Computed values

MgCdGe$_{2}$P$_{4}$ [I-4]; Boltzmann equation in r2SCAN+rVV10; ratio of coherence conductivity κ$_{c}$ to total lattice thermal conductivity κ$_{L}$ at 300 K (BTE with the r2SCAN functional) 1.00 %; anisotropy factor κ$_{lat}$(max)/κ$_{lat}$(min) at T = 300 K from the BTE with the r2SCAN meta-GGA 1.08; minimum over directions of the lattice thermal conductivity κ$_{l}$ at 300 K from r2SCAN Boltzmann transport 12.83 W/m-K; average phonon linewidth-to-frequency ratio at 300 K from the Boltzmann transport equation with r2SCAN 0.70 %; directionally averaged lattice thermal conductivity κ$_{L}$ at 300 K from the r2SCAN phonon BTE 13.55 W/m-K
PtSiSb [Pbca]; Boltzmann equation in r2SCAN+rVV10; ratio of coherence conductivity κ$_{c}$ to total lattice thermal conductivity κ$_{L}$ at 300 K (BTE with the r2SCAN functional) 1.00 %; anisotropy factor κ$_{lat}$(max)/κ$_{lat}$(min) at T = 300 K from the BTE with the r2SCAN meta-GGA 1.69; minimum over directions of the lattice thermal conductivity κ$_{l}$ at 300 K from r2SCAN Boltzmann transport 12.53 W/m-K; average phonon linewidth-to-frequency ratio at 300 K from the Boltzmann transport equation with r2SCAN 0.50 %; directionally averaged lattice thermal conductivity κ$_{L}$ at 300 K from the r2SCAN phonon BTE 16.59 W/m-K; direction-averaged lattice thermal conductivity κ$_{L}$ for 20 nm grains at 300 K from dispersion-corrected r2SCAN 3.133 W/m-K
CsZnAuSe$_{2}$ [Cmme]; Boltzmann equation in r2SCAN; ratio of coherence conductivity κ$_{c}$ to total lattice thermal conductivity κ$_{L}$ at 300 K (BTE with the r2SCAN functional) 9.73 %; anisotropy factor κ$_{lat}$(max)/κ$_{lat}$(min) at T = 300 K from the BTE with the r2SCAN meta-GGA 2.61; minimum over directions of the lattice thermal conductivity κ$_{l}$ at 300 K from r2SCAN Boltzmann transport 0.35 W/m-K; average phonon linewidth-to-frequency ratio at 300 K from the Boltzmann transport equation with r2SCAN 3.05 %; directionally averaged lattice thermal conductivity κ$_{L}$ at 300 K from the r2SCAN phonon BTE 0.72 W/m-K
beta-aluminum titanate; Boltzmann equation in r2SCAN; ratio of coherence conductivity κ$_{c}$ to total lattice thermal conductivity κ$_{L}$ at 300 K (BTE with the r2SCAN functional) 6.70 %; mean phonon Γ/ω (r2SCAN, 300 K) 2.4 %; directionally averaged lattice thermal conductivity κ$_{L}$ at 300 K from the r2SCAN phonon BTE 12.47 W/m-K [observed: thermal conductivity 2 W/(m K)]